Calculated properties

DFT (r2SCAN) predicts that Gd2Pd2Pt5 (space group C2/m, #12) has a maximum atomic magnetic moment μ_max of 7.06 Bohr magnetons, a Js of 1.02 T, a magnitude of the spin polarization at the Fermi level of 4 % and an energy advantage of parallel spin alignment over the best alternative arrangement of 2 meV per magnetic atom.

optB86b-vdW gives CaSn2Cl6 (space group P3) a calculated energy gap of 3.21 eV.

r2SCAN+U gives Li2Ni2TeO6 (space group C2/m, #12) a D_calc of 5.23 g/cm³ and a ΔE vs. competing phases of 14 meV/atom.

the RPA on the volume (on PBEsol's orbitals) gives Rb3SbSe4 (space group I-43m, #217) a V_RPA of 34.82 A^3/atom.

DFT (r2SCAN) predicts that Ba2TiReO6 (space group P6_3/mmc, #194) has a maximum atomic magnetic moment μ_max of 1.01 Bohr magnetons, a Js of 0.00 T and an energy advantage of parallel spin alignment over the best alternative arrangement of -61 meV per magnetic atom.

DFT (r2SCAN) gives Ag3ReO5 (space group R-3, #148) a D_calc of 6.45 g/cm³, a ΔE vs. competing phases of 129 meV/atom, a cohesive energy of the solid of 4.24 eV/atom and an electronic density of states at the Fermi level N(EF) of 0.09 per eV per atom.

HSE06+D3 predicts that LaOI (space group P4/nmm, #129) has a net magnetization of 0.00 μB/atom.

DFT (r2SCAN) gives MgPd3O4 (space group P-43n, #218) a ΔHf of -1.12 eV/atom.

spin-polarised G0W0 from HSE06 gives VF2 (space group P42/mnm) an E(lowest unoccupied d) − E_CBM (G₀W₀/HSE06) of 1.68 eV.

DFT (r2SCAN) predicts that HfNi3 (space group R-3m) has a cell volume per atom of 12.6 A^3/atom.

DFT (r2SCAN) gives MoRe2Se4 (space group P-1, #2) a ΔHf of -0.57 eV/atom.

r2SCAN+rVV10 predicts that AgBe3S4 (space group R3m, #160) has a ΔHf of -0.85 eV/atom.

r2SCAN+D4 gives PH3 (space group P2_13, #198) a D_calc of 1.02 g/cm³ and a ΔE vs. competing phases of -20 meV/atom. Experimentally, PH3 (phase not stated) has a density of 0.896 g/cm³ (138 K, X-ray density, X-ray diffraction).

DFT (PBEsol) gives ZrO2 (space group C2/m, #12) a net magnetization of 0.00 μB/atom.

DFT (r2SCAN) gives HfOsB (space group P-62m, #189) a D_calc of 16.05 g/cm³, a ΔE vs. competing phases of 33 meV/atom, a cohesive energy of the solid of 7.65 eV/atom and an electronic density of states at the Fermi level N(EF) of 0.25 per eV per atom.

r2SCAN+rVV10 gives TlInS2 (space group Fd-3m, #227) a net magnetization of 0.00 μB/atom.